Compound	Case	Functional	Remark	Isotropic hyperfine parameter a(⁶⁹Ga) [MHz]	b(⁶⁹Ga) (axial hf term, A∥ = a + 2b) [MHz]
alpha-GaN	Cd on the Ga site adjacent to Si on the Ga site, charge +1, spin 1/2, about C1 symmetry, nucleus: Ga with 4 N at 1.92 to 1.99 Å, 1.95 Å from the atom with the most spin	DD-PBE0 on HSE06 geometries	the isotropic part lacks core polarization	-86.4	1.56